## wurtzite gallium(III) nitride, (Mn_{Ga}–Be_{i}) defect complex, charge +2, spin 2, about Cs symmetry, nucleus: Ga with 4 N at 1.94 to 1.98 Å, 3.22 Å from the atom with the most spin
r2SCAN on HSE06 geometries results
remark: the isotropic part lacks core polarization; in a test radical the isotropic part was over 25% off the all-electron value
isotropic ⁶⁹Ga hyperfine coupling a: 21.1 MHz
axial ⁶⁹Ga hyperfine coupling b (A∥ = a + 2b): 0.93 MHz